| crystal | case | functional | remark | ¹⁷O quadrupolar coupling constant C_Q [MHz] |
|---|---|---|---|---|
| amorphous mixed oxide of indium, gallium and zinc in the atomic proportions 1:1:2 | O atom (bonded to 2 In and 2 Zn; 2.66 Å from the defect) at an O vacancy holding two H (charge +2; as one H on metal and a hydroxyl; the missing O was bonded to 3 In and 1 Zn; nearest metals Zn at 1.9 Å, In at 2.0 Å, In at 2.3 Å, In at 2.9 Å and Zn at 3.7 Å) | LAK on r²SCAN geometries | such values missed their lab check; a learned potential made the glass | -3.09 |